DFT results

According to r²SCAN, Mg2GeSi2O8 in C2/m has an average bond length from Mg to its 6 closest atoms of 2.072 angstrom.

At the PBEsol level, a neutral Y-on-Ca antisite (site 1 of 2) in SrCa2YSe4 in P2/m (32-atom cell) shows a DOS near E_F (about ±0.4 eV) of 0.271 states/eV per atom.